First-principles data

crystal, functional, remark, result
"a-ZnO–GeO2–WO3 (54 mol% ZnO, 26 mol% GeO2, 20 mol% WO3)", r2SCAN with HSE06's shift, a learned potential made the glass, computed Tauc optical gap 4.01 eV; refractive index (633 nm) 1.921
"a-La2O3–BaO (53.8 mol% La2O3, 46.2 mol% BaO)", r2SCAN with HSE06's shift, a learned potential made the glass, computed Tauc optical gap 4.57 eV; refractive index (633 nm) 2.024
"a-Ta2O5–Bi2O3–La2O3–SiO2 (45 mol% Ta2O5, 25.2 mol% Bi2O3, 9.9 mol% La2O3, 19.8 mol% SiO2)", r2SCAN with HSE06's shift, a learned potential made the glass, computed Tauc optical gap 4.23 eV; refractive index (633 nm) 2.103
"a-Al2O3–SiO2 (41.8 mol% Al2O3, 58.2 mol% SiO2)", r2SCAN with HSE06's shift, a learned potential made the glass, computed Tauc optical gap 6.14 eV; refractive index (633 nm) 1.576
a-Si3N4, r2SCAN with HSE06's shift, a learned potential made the glass, computed Tauc optical gap 4.43 eV; refractive index (633 nm) 2.062
a-Te49S29As22, r2SCAN with HSE06's shift, "a learned potential made the glass; this method failed a lab check: Tauc gap, between like materials", computed Tauc optical gap 0.862 eV
amorphous As21Ge15Te64, r2SCAN with HSE06's shift, "a learned potential made the glass; this method failed a lab check: Tauc gap, between like materials", computed Tauc optical gap 0.666 eV
a-La2O3-TiO2 (molar ratio 88.7:11.3), r2SCAN with HSE06's shift, a learned potential made the glass, computed Tauc optical gap 4.83 eV; refractive index (633 nm) 2.085
a-Te30Ge28As22Sb20, r2SCAN with HSE06's shift, "a learned potential made the glass; this method failed a lab check: Tauc gap, between like materials", computed Tauc optical gap 0.311 eV
a-Se49Ge45As6, r2SCAN with HSE06's shift, "a learned potential made the glass; this method failed a lab check: Tauc gap, between like materials", computed Tauc optical gap 0.897 eV
amorphous B43Y33Si24 oxide, r2SCAN with HSE06's shift, a learned potential made the glass, computed Tauc optical gap 6.65 eV; refractive index (633 nm) 1.676
amorphous Si56Al38Ca6 oxide, r2SCAN with HSE06's shift, a learned potential made the glass, computed Tauc optical gap 6.67 eV; refractive index (633 nm) 1.531
"a-GeO2–Ta2O5–ZrO2–TeO2 (69.8 mol% GeO2, 18.3 mol% Ta2O5, 5.9 mol% ZrO2, 5.9 mol% TeO2)", r2SCAN with HSE06's shift, a learned potential made the glass, computed Tauc optical gap 4.94 eV; refractive index (633 nm) 1.863
"a-La2O3–Ta2O5–HfO2 (61.3 mol% La2O3, 27.4 mol% Ta2O5, 11.3 mol% HfO2)", r2SCAN with HSE06's shift, a learned potential made the glass, computed Tauc optical gap 5.09 eV; refractive index (633 nm) 2.066
a-Si0.59Y0.3Al0.11O1.01N0.52, r2SCAN with HSE06's shift, a learned potential made the glass, computed Tauc optical gap 4.87 eV; refractive index (633 nm) 1.865
amorphous Si69Al17Ca14 oxynitride with 25% N, r2SCAN with HSE06's shift, a learned potential made the glass, computed Tauc optical gap 5.86 eV; refractive index (633 nm) 1.678
"a-B2O3–SiO2–CaO (22.7 mol% B2O3, 39.3 mol% SiO2, 38 mol% CaO)", r2SCAN with HSE06's shift, a learned potential made the glass, computed Tauc optical gap 6.73 eV; refractive index (633 nm) 1.594
amorphous Si56La30Ti14 oxide, r2SCAN with HSE06's shift, a learned potential made the glass, computed Tauc optical gap 4.54 eV; refractive index (633 nm) 1.800
"a-HfO2–La2O3–Nb2O5 (68.4 mol% HfO2, 16.4 mol% La2O3, 15.1 mol% Nb2O5)", r2SCAN with HSE06's shift, a learned potential made the glass, computed Tauc optical gap 4.55 eV; refractive index (633 nm) 2.113
amorphous Hf50Nb37Ta13 oxide, r2SCAN with HSE06's shift, a learned potential made the glass, computed Tauc optical gap 4.44 eV; refractive index (633 nm) 2.111
amorphous Ge20Sb5S46Te29, r2SCAN with HSE06's shift, "a learned potential made the glass; this method failed a lab check: Tauc gap, between like materials", computed Tauc optical gap 1.10 eV
a-Si0.63Al0.22B0.1Y0.05O1.28N0.36, r2SCAN with HSE06's shift, a learned potential made the glass, computed Tauc optical gap 5.50 eV; refractive index (633 nm) 1.641
"a-La2O3–TiO2–ZrO2 (53.8 mol% La2O3, 27.7 mol% TiO2, 18.5 mol% ZrO2)", r2SCAN with HSE06's shift, a learned potential made the glass, computed Tauc optical gap 4.63 eV; refractive index (633 nm) 2.115
amorphous Si56La36Ti8 oxide, r2SCAN with HSE06's shift, a learned potential made the glass, computed Tauc optical gap 5.05 eV; refractive index (633 nm) 1.780
amorphous Si oxynitride with 26% N, r2SCAN with HSE06's shift, a learned potential made the glass, computed Tauc optical gap 5.86 eV; refractive index (633 nm) 1.613
a-Hf0.84Lu0.16O0.77N0.77, r2SCAN with HSE06's shift, a learned potential made the glass, computed Tauc optical gap 3.06 eV; refractive index (633 nm) 2.489
a-SiO2-ZrO2-B2O3-CaO (molar ratio 82.5:9.3:3.1:5.2), r2SCAN with HSE06's shift, a learned potential made the glass, computed Tauc optical gap 6.17 eV; refractive index (633 nm) 1.518
a-S39Te34Ge20As7, r2SCAN with HSE06's shift, "a learned potential made the glass; this method failed a lab check: Tauc gap, between like materials", computed Tauc optical gap 1.11 eV
a-Al0.39Si0.35B0.26O1.39N0.19, r2SCAN with HSE06's shift, a learned potential made the glass, computed Tauc optical gap 6.22 eV; refractive index (633 nm) 1.609
a-SiO0.84N0.77, r2SCAN with HSE06's shift, a learned potential made the glass, computed Tauc optical gap 5.11 eV; refractive index (633 nm) 1.772
a-Se35Te35Ge15P15, r2SCAN with HSE06's shift, "a learned potential made the glass; this method failed a lab check: Tauc gap, between like materials", computed Tauc optical gap 1.03 eV
amorphous Si58Al30Zr12 oxide, r2SCAN with HSE06's shift, a learned potential made the glass, computed Tauc optical gap 5.70 eV; refractive index (633 nm) 1.569